DFT results

[transition-state theory on r2SCAN+rVV10] a single Ta adatom on Cu(100) (remark: this method missed its lab check on barriers; functionals disagree on its spin): rate per path of hopping in the easiest direction (25 °C) = 0.81 s⁻¹, rate per path of hopping in the easiest direction (100 °C) = 260 s⁻¹, rate per path of hopping in the easiest direction (250 °C) = 190000 s⁻¹, rate per path of hopping in the easiest direction (400 °C) = 7.2e+06 s⁻¹
[transition-state theory on PBEsol] a single Mo adatom on Ru(0001) with Pb in a quarter of its top layer (remark: not checked against measurements; the adatom is metastable, as it's lower once it enters or rearranges the surface; the added element's arrangement is assumed): rate per path of hopping in the easiest direction (25 °C) = 1.8e-18 s⁻¹, rate per path of hopping in the easiest direction (100 °C) = 2.2e-12 s⁻¹, rate per path of hopping in the easiest direction (250 °C) = 2e-05 s⁻¹, rate per path of hopping in the easiest direction (400 °C) = 0.14 s⁻¹